crystal & symmetry & system & theory & remark & result \\
\hline
oxidative addition reaction Ir(CH$_2$CHCH$_2$)(CO)$_3$ + HI → IrH(CH$_2$CHCH$_2$)I(CO)$_3$ in the gas phase & - & - & ωB97X-D3(BJ) & - & activation entropy at 298 K and 1 bar (from separated reactants, singlet path) -133.0 J/(mol K); zero-point contribution to the activation enthalpy (from separated reactants, singlet path) 0.4 kJ/mol \\
a P vacancy near the interface of pseudomorphic In0.5Ga0.5As on InP(001) & - & 5.2 Å into the InP from interface 1, at a site bonded to 4 In & HSE06 & one site in one model & net spin moment (charge state +3) 0.00 μB; shortest distance across the vacancy, In-In (charge state +3) 5.10 Å \\
Si2CN4 & Aea2 & La on C's site, with chemical potentials relative to the elements of -5.03 eV for La and 0 eV for C & r²SCAN with HSE06 band edges & the host itself is unstable; the chemical potentials are unsure; not converged with the cell's size; an unsure finite-size correction; not checked against measurements & formation energy with Fermi level at valence band top (charge +3) 0.73 eV; formation energy with Fermi level at valence band top (charge +2) 1.88 eV \\
ferroelectric orthorhombic (Pca2_1) Hf$_{0.5}$Zr$_{0.5}$O$_2$(111) sandwiched between short-circuited Pt(111) electrodes & - & 6 cation planes thick, ordered alloy, fcc Pt strained to fit the film, abrupt single-domain model, polarization counted from cubic fluorite, with 1/2 O added and 1/2 H added for each outermost cation at its top interface, polarized toward the top interface & PBEsol on r²SCAN+rVV10 geometries & not checked against measurements; an electrode reconstructed; an electrode reconstructed in the reference capacitor; includes any change in the interface's reconstruction & energy change from the stoichiometric interface (relative to O2 and H2 at 0 K, uncorrected) -2.26 eV per OH added \\
baddeleyite (ZrO$_2$) & - & Zr-site Pd, charge +2, spin 1, about C1 symmetry, nucleus: O with 3 Zr at 2.03 to 2.22 Å, 2.72 Å from the atom with the most spin & r²SCAN on HSE06 geometries & a lower, rearranged state exists & quadrupole coupling eQVzz/h of ¹⁷O -1.62 MHz; net spin on the atom (in its Voronoi cell) 0.081 electrons \\
cubic BN & F-43m, no. 216 & Zn at an interstitial site, chemical potentials referenced to the elemental phases & r²SCAN with HSE06 band edges & a lower state may be missing; the guest may have taken a host atom's site; not converged with the cell's size; not checked against measurements & most stable charge with Fermi level in mid gap 0.00 e \\
clean (10-10) surface of wurtzite ZnO & - & surface Zn atom (bonded to 3 O, and to O of the adsorbate; level with the adsorbate-free surface's top heavy atom; one of 4 alike) beside the adsorbed product of the step Ti(OiPr)4 → Ti(OiPr)3* + OiPr*, adsorbate coverage of 0.75 per nm² & r²SCAN ΔSCF on r²SCAN+rVV10 geometries & its lab check passed, but had no case like this; the product may have lower forms & core-level Zn 2p3/2 binding-energy shift (relative to the substrate's own line) 0.18 eV; initial-state part of the Zn 2p3/2 shift (relative to the substrate's own line) 0.13 eV; final-state (screening) part of the Zn 2p3/2 shift (relative to the substrate's own line) 0.05 eV \\
Mo3Si & Pm-3n & Hf migration by the vacancy mechanism, on Mo's site, paired with a vacancy of Mo & PBEsol on r²SCAN geometries & the same calculation in r2SCAN missed its lab check & activation energy of diffusion at a fixed vacancy concentration 3.07 eV \\
hexagonal SiC & P6$_3$mc, no. 186 & Si on C's site at the Si core of the basal 30° Shockley partial, 4H polytype, Burgers vector 1/3⟨1-100⟩, line along ⟨11-20⟩, glide plane (0001), core structure: glide set, with its core atoms paired along the line, one defect per 12.3 Å of line & HSE06 on r²SCAN geometries & not checked against measurements & most stable charge state (at the core, Fermi level at mid-gap) 0.00 e; most stable charge state (in the bulk, Fermi level at mid-gap) 0.00 e; transition level above the bulk valence band (+1/0, in the bulk) 0.29 eV \\
monoclinic Al$_7$BN$_8$ & Cm, no. 8 & Al-site Na, chemically ordered alloy, 4b site, 4 N neighbors, mean bond length 1.90 Å & r²SCAN with HSE06 band edges + a polaron self-interaction correction & a lower state may be missing; such peaks were too low in GaN & emission peak if radiative (electron capture at charge -1) 2.07 eV \\
tetragonal TiTaN$_2$ & I4$_1$/amd, no. 141 & H trapped at a vacancy of Ti & r²SCAN & not checked against measurements; the real crystal is probably full of vacancies, unlike this ideal one & log10 of the vacancies per host atom needed to trap half of the H (100 °C) -13.9; log10 of the vacancies per host atom needed to trap half of the H (400 °C) -7.9; log10 of the vacancies per host atom needed to trap half of the H (800 °C) -5.1 \\
tetragonal GeO$_2$ & - & Ge-site Pd, ground-state configuration in each charge state & DD-r²SCAN & not checked against measurements & transition level above valence band (0/-1) 3.52 eV; pressure coefficient of the transition level's height above the valence band (0/-1) 27 meV/GPa; pressure coefficient of the transition level's depth below the conduction band (0/-1) 25 meV/GPa \\